Simulation summary

Calculations on Pd9FeHf2 in P-3m1, #164 with PBEsol+SOC (remark: not the ground state; doubtful: it includes the strain energy of another functional's geometry) yield a ΔE_mix vs. Pm-3m FePd3 and Pm-3m HfPd3 of -5.825 meV per atom.